First-principles data

[DFT-PBE] CsLiH2O2 in Pm, No. 6: average volume per atom = 15.9 Å³/atom
[DFT-PBEsol] NbTaC2 in P4/mmm, (110) surface, 9.0 Å film: computed bandgap energy = 0.00 eV
[DFT-PBE] Co4Pd in Immm: net magnetization = 1.43 Bohr magnetons per atom
[DFT-PBEsol] PtSnS in P2_13, No. 198, S-site I, 25% I: computed widest gap in the density of states around E_F = 0.288 eV, computed electronic gap between occupied and empty levels = 0.000 eV
[DFT-PBEsol] Ce2NiSi3 in P-6m2, No. 187: ΔE_f = -0.75 eV per atom
[DFT (LDA)] SiSn in P1, No. 1, Si-site B (site 4 of 4), 1 in 16: average DOS within approximately ±0.4 eV of the Fermi level = 0.131 states/eV per atom
[MACE-MPA-0 (machine-learned potential)] HfZrTi2O8 in Cmm2, No. 35, neutral Ti monovacancy (site 1 of 2), 24-atom cell, from the pure elements: E_f = 14.36 eV
[DFT-PBE] pyrite-type PtSb2 in Pa-3, neutral Sb interstitial, 48-atom cell: average DOS within approximately ±0.4 eV of the Fermi level = 0.288 states/eV per atom
[r²SCAN+D3(BJ)] WMoS2Te2 in Cm, No. 8, free-standing 2D crystal, 2 layers: nearest-neighbor distance averaged over all atoms = 2.513 Å, thickness excluding van der Waals radii = 9.963 Å, average interlayer spacing = 6.596 Å
[hybrid DFT (HSE06)] In2Al4As3P3 in P3m1, No. 156: computed bandgap energy = 1.66 eV
[DFT (r2SCAN)] Fe4B3 in C2/c, No. 15: computed bandgap energy = 0.00 eV
[DFT-PBEsol] NbMo2 in Fmmm, No. 69: average DOS within approximately ±0.2 eV of the Fermi level = 0.538 states/eV per atom, mean Fermi speed = 7.848 10⁵ m/s, modulus of rigidity (Hill average) = 104.0 GPa, VRH-averaged elastic modulus E = 273.6 GPa